Pb3CrO6 (space group P21)
functional: HSE06
computed smallest valence-to-conduction band separation at the same k-point: 2.66 eV
D_calc: 7.24 g/cc

Mg₂Ga₂(CN₂)₅ (space group P1̄)
functional: r²SCANh
computed smallest valence-to-conduction band separation at the same k-point: 3.95 eV
computed fundamental gap including spin–orbit effects: 3.93 eV
D_calc: 2.56 g/cc
E_compound − E_competing phases: 147 meV/atom